Simulation summary

SevenNet-0 (machine-learned potential) gives Ba2ZrTiO6 (space group P4/mmm) (on the lattice of Sr2ZrTiO6) a lowest optical phonon at the zone centre (negative if imaginary) of -270.3 cm⁻¹.
r²SCAN+D4 predicts that B2Te5 (space group I4/m) has a lowest optical phonon at the zone centre (negative if imaginary) of 83.11 cm⁻¹.
DFT-r2SCAN predicts that a nanosheet of stannic selenide has a lowest optical phonon at the zone centre (negative if imaginary) of 112.2 cm⁻¹.
PET-OMAD-S (machine-learned potential) gives Hf3CN2 (space group C2/m) a lowest optical phonon at the zone centre (negative if imaginary) of 126.0 cm⁻¹.
DFT-PBEsol gives Al2NP (space group R3m) (under uniaxial strain of -1% in the [1-100] direction) a lowest optical phonon at the zone centre (negative if imaginary) of 145.3 cm⁻¹.
MACE-MPA-0+D3(BJ) (machine-learned potential) predicts that diantimony tritelluride (space group R-3m) (biaxial ε∥ = -4.5%, (0001) plane) has a lowest optical phonon at the zone centre (negative if imaginary) of 54.73 cm⁻¹.
DFT (LDA) gives SnS2 (space group Fd-3m) a lowest optical phonon at the zone centre (negative if imaginary) of 55.56 cm⁻¹.
DFT-PBEsol predicts that SrGa2 (space group P6/mmm) (-4.5% uniaxial strain along [1-100]) has a lowest optical phonon at the zone centre (negative if imaginary) of 66.30 cm⁻¹.
PET-MAD-S 1.6+D3(BJ) (machine-learned potential) predicts that KLiAu2S2 (space group Amm2) (biaxial ε∥ = +0.8%, (001) plane) has a lowest optical phonon at the zone centre (negative if imaginary) of -167.9 cm⁻¹.
MACE-MPA-0 (machine-learned potential) predicts that BaZrAu4Al4 (space group P4mm) has a lowest optical phonon at the zone centre (negative if imaginary) of 36.52 cm⁻¹.
DFT-PBEsol gives zinc-blende HgSe (space group F-43m) (+3% biaxial strain in the (001) plane) a lowest optical phonon at the zone centre (negative if imaginary) of 112.1 cm⁻¹.
PET-OMat-S+D3(BJ) (machine-learned potential) predicts that In3PAs2 (space group P6_3mc) has a lowest optical phonon at the zone centre (negative if imaginary) of 27.37 cm⁻¹.
DFT-PBE gives Cd2HgTe3 (space group I-4m2) a lowest optical phonon at the zone centre (negative if imaginary) of 29.83 cm⁻¹.
DFT-PBE gives MgZn3S2Se2 (space group P3m1) (under uniaxial strain of -2.25% in the [0001] direction) a lowest optical phonon at the zone centre (negative if imaginary) of 43.54 cm⁻¹.
PBE+D3(BJ) predicts that hexagonal gallium monosulfide (biaxial ε∥ = -1%, (0001) plane) has a lowest optical phonon at the zone centre (negative if imaginary) of 22.87 cm⁻¹.
MACE-MPA-0 (machine-learned potential) predicts that TmSc (space group P-6m2) has a lowest optical phonon at the zone centre (negative if imaginary) of 108.2 cm⁻¹.
DFT-r2SCAN gives YScN2 (space group P4/mmm) (under uniaxial strain of +2% in the [110] direction) a lowest optical phonon at the zone centre (negative if imaginary) of -167.1 cm⁻¹.
MACE-MPA-0 (machine-learned potential) predicts that ScAl2Sb3 (space group P-6m2) has a lowest optical phonon at the zone centre (negative if imaginary) of 62.71 cm⁻¹.
PET-OMat-S (machine-learned potential) predicts that In3P2Sb (space group Imm2) has a lowest optical phonon at the zone centre (negative if imaginary) of 48.88 cm⁻¹.
SevenNet-l3i5 (machine-learned potential) predicts that InGa4As5 (space group Imm2) has a lowest optical phonon at the zone centre (negative if imaginary) of 54.91 cm⁻¹.
DFT-PBEsol predicts that Ba2LaNbO6 (space group Fm-3m) has a lowest optical phonon at the zone centre (negative if imaginary) of -155.5 cm⁻¹, a mean electronic relative permittivity of 4.890, a long-wavelength refractive index (mean over directions) of 2.211 and a birefringence (extraordinary less ordinary index) of 0.000.
SevenNet-0 (machine-learned potential) gives Ba2HfZrO6 (space group Fm-3m) a lowest optical phonon at the zone centre (negative if imaginary) of 61.66 cm⁻¹.
DFT-PBEsol predicts that zirconium(III) nitride (space group P6_3/mmc) (ε_biax = -4.5% in the (0001) plane, all other strains zero) has a lowest optical phonon at the zone centre (negative if imaginary) of 213.5 cm⁻¹.
PET-MAD-S 1.6 (machine-learned potential) predicts that CsW2N6 (space group Fd-3m) has a lowest optical phonon at the zone centre (negative if imaginary) of -313.2 cm⁻¹.